amorphous InGaZnO4 (cooled at 3 K/ps), Zn atom (neighbours O at 1.95, 1.98, 1.98 and 1.99 Å; H at 1.94 Å; nearest metal Ga at 2.95 Å; 1.94 Å from the defect) at interstitial H (charge 0; as H on metal; nearest metals Zn at 1.8 Å, Zn at 1.9 Å, Ga at 2.5 Å, Zn at 2.8 Å and Ga at 3.2 Å); DFT-r2SCAN (remark: a learned potential made the glass; the structure isn't a minimum in HSE06; this form is never the stable one in HSE06); net s spin on the atom (in its PAW sphere): -0.006 electrons; net p spin on the atom (in its PAW sphere): -0.001 electrons; net d spin on the atom (in its PAW sphere): 0.057 electrons